[r²SCAN ΔSCF on r²SCAN+rVV10 geometries] Si0.5Ge0.5(100)-(2×1), with one Cl on each dimer atom, F atom (bonded to Si of the surface; F-surface Si 1.63 Å) of reacted F2 (split into 2 × F (on Si)), coverage 0.82 per nm² (remark: not checked against measurements; one random arrangement of the alloy; other products may be lower): F 1s core-level shift (CLS) from F bonded to F in the free F₂ molecule = -5.21 eV, F 1s XPS shift, initial-state part (ref. F bonded to F in F₂ gas) = -1.51 eV, final-state contribution to the F 1s core-level shift relative to F bonded to F in gas-phase F₂ = -3.70 eV